gaseous ZrF2(NMe2), name: (dimethylamido)difluorozirconium | binary-encounter-Bethe (BEB) theory on G0W0 levels//ωB97X-D3(BJ) (remark: not checked against measurements) | maximum total ionisation cross section by electron impact: 15.3 Å² | peak position of the electron-impact ionization cross section: 82 eV
In-Ga-Zn oxide (amorphous, 1:3:6 metal atomic ratio), O atom (bonded to 4 Zn; to 3 Zn without the defect; 2.59 Å from the defect) at interstitial H (charge -1; as H on metal; nearest metals Zn at 1.7 Å, Zn at 1.9 Å, Zn at 2.0 Å, Zn at 3.1 Å and Zn at 3.4 Å) | LAK on r²SCAN geometries (remark: such values missed their lab check; a learned potential made the glass; usually not the lowest form at this charge; includes a lasting rearrangement of the glass; the sign means little, as η is near 1) | ¹⁷O quadrupole coupling constant (C_Q): -2.85 MHz
YF₃(010) slab with one more YF₃ unit, reaction Y* + 3 F* + 3 CH4(g) → Y(CH3)3(g) + 3 HF(g) at the added Y atom (originally bonded to 6 F), 1.66 nm² surface cell | HSE06-D3(BJ)//r²SCAN+rVV10 (remark: r2SCAN+rVV10 missed its lab check on which materials etch) | total reaction energy per atom removed: 11.29 eV
interstitial O in amorphous In-Ga-Zn oxide (In:Ga:Zn = 4:1:1), at a site where it rests at charge 0 as a peroxide ion, with O bonded to Ga at 2.00 Å, In at 2.26 Å, Zn at 2.30 Å, and O bonded to Zn at 1.99 Å, Ga at 2.03 Å, In at 2.28 Å, Fermi level at the conduction band minimum, against ½O2 | HSE06 (relaxed in HSE06) (remark: a learned potential made the glass; not checked against measurements, and a related check on crystals missed; one site in one model; includes a lasting rearrangement of the glass) | formation energy in charge state -1: 0.04 eV | formation energy in charge state -2: -0.95 eV